| Crystal | Symmetry | System | Functional | Result |
|---|---|---|---|---|
| Zr5Te4 | I4/m, #87 | (1 1 0) facet, 15.2 Å thick film | r2SCAN | mean density of states in a window of roughly ±0.2 eV centred on EF 0.560 states/eV per atom |
| RuIrNiCu | Pmm2, #25 | - | PW91 | mean density of states in a window of roughly ±0.2 eV centred on EF 1.012 states/eV per atom; average vF 3.013 10⁵ m/s |